Calculated properties

formula  symmetry  system  method  remark  result
PbSnI4  R-3m  -  LDA (VWN)  -  directionally averaged hole effective mass (harmonic mean) 0.818 mₑ
InGaAlP3  C2221  -  LDA  -  directionally averaged hole effective mass (harmonic mean) 0.228 mₑ
Na2LiGa3S3Se3  #159  -  PBE+D3  -  directionally averaged hole effective mass (harmonic mean) 0.462 mₑ
rubidium potassium gold sulfide RbKAu6S4  #8  uniaxial strain ε = -2.25% along [001]  PBE  -  directionally averaged hole effective mass (harmonic mean) 1.558 mₑ; strain energy Es 0.262 meV per atom; uniaxial stress (tension positive) -0.126 GPa
GeHf2O6  #21  -  PBE  doubtful  directionally averaged hole effective mass (harmonic mean) 2.783 mₑ
MgSi2O4  #74  -  LDA  -  directionally averaged hole effective mass (harmonic mean) 0.662 mₑ
Li3PS2Se2  Fmm2  -1.5% uniaxial strain along [001]  rSCAN  -  directionally averaged hole effective mass (harmonic mean) 1.345 mₑ
potassium cadmium phosphide K4CdP2  #166  uniaxial strain ε = +0.8% along [11-20]  MS2  doubtful  directionally averaged hole effective mass (harmonic mean) 2.393 mₑ
MgScGaSnN4  #6  -  LDA  -  directionally averaged hole effective mass (harmonic mean) 0.716 mₑ
Ga3Al2N5  R3m  -0.75% biaxial strain in the (0001) plane  BLYP+D3(BJ)  -  directionally averaged hole effective mass (harmonic mean) 0.589 mₑ
kieserite-type H2NiSeO5  -  -  PBE  doubtful  directionally averaged hole effective mass (harmonic mean) 5.099 mₑ
yttrium scandium indium nitride Y3Sc2InN6  #8  -1.5% (010) biaxial strain  PBEsol  -  directionally averaged hole effective mass (harmonic mean) 0.541 mₑ; strain energy Es 7.418 meV per atom; average in-plane normal stress (+ tensile, − compressive) -6.062 GPa
MgHfSi2O7  C2  -  PBE  -  directionally averaged hole effective mass (harmonic mean) 2.618 mₑ
yttrium scandium aluminum oxide Y2ScAlO6  #148  -  WC  -  directionally averaged hole effective mass (harmonic mean) 0.983 mₑ
GaSbO4  P3121  -  PBE  doubtful  directionally averaged hole effective mass (harmonic mean) 6.295 mₑ
gallium aluminum arsenide GaAl5As6  #25  -  LDA  -  directionally averaged hole effective mass (harmonic mean) 0.200 mₑ
AgGaSeTe  #9  +1.2% (001) biaxial strain  PBE  doubtful: the gap is so narrow that the bands may be inverted  directionally averaged hole effective mass (harmonic mean) 0.093 mₑ
CsCuSe2  Cmcm  -  PBEsol  doubtful  directionally averaged hole effective mass (harmonic mean) 3.605 mₑ
ordered In0.8Ga0.2P  #44  uniaxial strain ε = -2.4% along [001]  LDA  -  directionally averaged hole effective mass (harmonic mean) 0.135 mₑ
tantalum niobium oxide TaNbO5  #10  +0.5% (100) biaxial strain  PBEsol  -  directionally averaged hole effective mass (harmonic mean) 1.757 mₑ; strain energy Es 0.497 meV per atom; average in-plane normal stress (+ tensile, − compressive) 1.626 GPa
GeSc4Te7  P-3m1  -  rev-vdW-DF2  -  directionally averaged hole effective mass (harmonic mean) 0.373 mₑ
ordered Ga0.75Al0.25N  #8  at the lattice parameters of In3AlN4  optB88-vdW  -  directionally averaged hole effective mass (harmonic mean) 0.182 mₑ
Li2HfMoO6  R3  -  PBE  -  directionally averaged hole effective mass (harmonic mean) 1.991 mₑ
GeBiInTe4  -  free-standing 2D crystal  LDA  doubtful  directionally averaged hole effective mass (harmonic mean) 0.303 mₑ
Ga3Al3P2As4  P3m1  -  GLLB-SC  -  directionally averaged hole effective mass (harmonic mean) 0.241 mₑ
sodium lutetium sulfide NaLuS2  #166  -  LDA  -  directionally averaged hole effective mass (harmonic mean) 0.458 mₑ
MgAl2S2Se2  #166  -  LDA  -  directionally averaged hole effective mass (harmonic mean) 0.906 mₑ
Cd2Zn3S4Se  R3m  at 1.5 GPa  PBEsol  -  directionally averaged hole effective mass (harmonic mean) 0.305 mₑ
indium gallium aluminum phosphide In2GaAl2P5  #8  -3% (001) biaxial strain  AM05  -  directionally averaged hole effective mass (harmonic mean) 0.254 mₑ
magnesium titanium tin oxide Mg2TiSnO6  #146  -2.4% (10-10) biaxial strain  LDA+U  -  directionally averaged hole effective mass (harmonic mean) 1.814 mₑ
Ge4SSe2Te  Pm  +4.5% uniaxial strain along [010], other dimensions held  rev-vdW-DF2  -  directionally averaged hole effective mass (harmonic mean) 0.452 mₑ; strain energy Es 11.10 meV per atom; uniaxial stress (tension positive) 3.196 GPa
Ba2LaTaO6  R-3  +2% biaxial strain in the (0001) plane  PBE  -  directionally averaged hole effective mass (harmonic mean) 2.676 mₑ; strain energy Es 8.386 meV per atom; average in-plane normal stress (+ tensile, − compressive) 4.137 GPa